ordered HgTe₀.₂₅S₀.₂₅Se₀.₅ [No. 156], 1:1 superlattice; PBE0 (remark: doubtful: the k-mesh, or the interpolation on it, may be too coarse); calculated bandgap energy 0.74 eV
HfCl₄ [No. 13]; DFT (LDA); calculated bandgap energy 3.79 eV
ordered InP₀.₅As₀.₅ [No. 115]; rSCAN; calculated bandgap energy 0.30 eV
Cu3Au-type PtNi₃; SCAN; calculated bandgap energy 0.00 eV
MnPtTeSe [Pmma], 1 + 1 superlattice; DFT-PBEsol (remark: not the ground state); calculated bandgap energy 0.00 eV
CdZnSeTe [Pmm2]; PBE0; calculated bandgap energy 2.18 eV
ordered Sn₀.₅Ge₀.₅Te₀.₅Se₀.₅ [No. 8], 4:4 superlattice; DFT-HSE06; calculated bandgap energy 0.29 eV
TaVNb2N4 [Pmm2], 1 + 1 superlattice; DFT-PBE; calculated bandgap energy 0.00 eV
SnMgAg₂Y₂ [No. 156], 1:1 superlattice; revTPSS; calculated bandgap energy 0.00 eV
ZrSSe, two-dimensional structure; DFT (LDA); calculated bandgap energy 0.53 eV
MnSTe [No. 10]; rev-vdW-DF2; calculated bandgap energy 0.00 eV
Al₂AgCuSe₄ [No. 7], 2:2 superlattice; PBE0+D3(BJ)-ATM; calculated bandgap energy 2.74 eV
GeSb2S4, sheet; DFT-HSE06; calculated bandgap energy 0.47 eV
ordered Si₀.₅Ge₀.₅ [No. 57], 2:2 superlattice; GFN1-xTB (tight binding); calculated bandgap energy 0.15 eV [observed: Si0.5Ge0.5 (alloy, amorphous): optical gap 1.43 eV (film, hydrogenated a-Si,Ge:H, about 50 at.% Ge, magnetron sputtered, Tauc plot)]
ordered Al₀.₅Ga₀.₅P₀.₅As₀.₅ [No. 25], 1:1 superlattice; GW (G0W0@PBE); calculated bandgap energy 1.82 eV
BiSbSe₂Te, two-dimensional structure, two monolayers in the same orientation, selenium above selenium; HSEsol; calculated bandgap energy 1.11 eV
ordered Mg₀.₂₅Cd₀.₂₅Zn₀.₅O [No. 156], 1:1 superlattice; PBE+D3; calculated bandgap energy 0.53 eV
PtPdGeSi [No. 6], 1:1 superlattice; revPBE; calculated bandgap energy 0.00 eV
In3PAsSb [Imm2]; DFT-r2SCAN (remark: doubtful: the gap is so narrow that the bands may be crossed or inverted); calculated bandgap energy 0.09 eV
PtInNb₆ [No. 200], 1:1 superlattice; rSCAN; calculated bandgap energy 0.00 eV
ordered Mo₀.₅W₀.₅GeSi [No. 65], 1:1 superlattice; DFT-PBEsol; calculated bandgap energy 0.00 eV
SrNaIn2 [Fm-3m]; DFT (LDA); calculated bandgap energy 0.00 eV
ordered In₀.₇₅Ga₀.₂₅Te₀.₅S₀.₅ [No. 156]; HSE06@PBE (remark: doubtful: a single step from semilocal orbitals may not be sound here); calculated bandgap energy 0.65 eV
AlGaSb2 [P-4m2]; DFT-PBE; calculated bandgap energy 0.35 eV